{"formula": "triclinic Fe3Al3Si2", "sg": "P-1, triclinic", "xc": "r2SCAN", "C45 [GPa]": -1.4, "C46 [GPa]": -11.1, "C56 [GPa]": 1.1}
{"formula": "monoclinic Hf2ZrPd4As4", "sg": "Pm, monoclinic", "xc": "r2SCAN", "C46 [GPa]": 0.6}
{"formula": "Mg6MnS8", "sg": "Fm-3m", "xc": "r2SCAN", "C11 [GPa]": 136, "C12 [GPa]": 38.1, "C44 [GPa]": 47.1}
{"formula": "rhombohedral Ca2ZrSnO6", "sg": "R3, rhombohedral", "xc": "r2SCAN", "C11 [GPa]": 298, "C12 [GPa]": 131, "C13 [GPa]": 104, "C33 [GPa]": 203, "C44 [GPa]": 86.7, "C14 [GPa]": -2.9}
{"formula": "orthorhombic YZr2NiCu2Al3", "sg": "Amm2, orthorhombic", "xc": "r2SCAN", "C11 [GPa]": 159, "C12 [GPa]": 96.1, "C13 [GPa]": 103, "C22 [GPa]": 191, "C23 [GPa]": 67.5, "C33 [GPa]": 187}
{"formula": "orthorhombic CaLa3Zn2", "sg": "Pmc21, orthorhombic", "xc": "r2SCAN", "C44 [GPa]": 15.9, "C55 [GPa]": 22.7, "C66 [GPa]": 20.4}
{"formula": "tetragonal WPt8", "sg": "I4/mmm, tetragonal", "xc": "r2SCAN", "C11 [GPa]": 389, "C12 [GPa]": 205, "C13 [GPa]": 242, "C33 [GPa]": 373, "C44 [GPa]": 111, "C66 [GPa]": 69.3}
{"formula": "KLi2BO3", "sg": "Pnma", "xc": "r2SCAN", "C11 [GPa]": 71.9, "C12 [GPa]": 28.9, "C13 [GPa]": 45.5, "C22 [GPa]": 74.3, "C23 [GPa]": 48.6, "C33 [GPa]": 89.8}
{"formula": "hexagonal SrAs", "sg": "P-62m, hexagonal", "xc": "r²SCAN+rVV10", "C11 [GPa]": 79.6, "C12 [GPa]": 32.2, "C13 [GPa]": 24.8, "C33 [GPa]": 79.8, "C44 [GPa]": 30.4}
{"formula": "rhombohedral RhTi3S6", "sg": "R-3, rhombohedral", "xc": "r2SCAN", "C15 [GPa]": 3.9}
{"formula": "monoclinic Ba2Ca2Ni3C5", "sg": "C2/m, monoclinic", "xc": "r2SCAN", "C44 [GPa]": 23.3, "C55 [GPa]": 52.4, "C66 [GPa]": 13.1, "C15 [GPa]": -6.8, "C25 [GPa]": -1.3, "C35 [GPa]": -12.7}
{"formula": "orthorhombic iron oxyfluoride (FeOF)", "sg": "Pmc21, orthorhombic", "xc": "r²SCAN+U", "C44 [GPa]": 31.9, "C55 [GPa]": 65.1, "C66 [GPa]": 65.5}
{"formula": "Ti3MnNi2Al3", "sg": "P-62m", "xc": "r2SCAN", "C11 [GPa]": 244, "C12 [GPa]": 119, "C13 [GPa]": 99.7, "C33 [GPa]": 188, "C44 [GPa]": 55.5}
{"formula": "monoclinic Fe2Pt5", "sg": "C2/c, monoclinic", "xc": "r2SCAN", "C11 [GPa]": 309, "C12 [GPa]": 174, "C13 [GPa]": 191, "C22 [GPa]": 357, "C23 [GPa]": 178, "C33 [GPa]": 331}
{"formula": "triclinic AsP2O7", "sg": "P1, triclinic", "xc": "r2SCAN", "C24 [GPa]": -9.2, "C25 [GPa]": -8.9, "C26 [GPa]": 5.8, "C34 [GPa]": -10.7, "C35 [GPa]": -5.1, "C36 [GPa]": 16.7}
{"formula": "rhombohedral MnSc3Hf3N8", "sg": "R-3m, rhombohedral", "xc": "r2SCAN", "C11 [GPa]": 460, "C12 [GPa]": 113, "C13 [GPa]": 118, "C33 [GPa]": 408, "C44 [GPa]": 167, "C14 [GPa]": -18.0}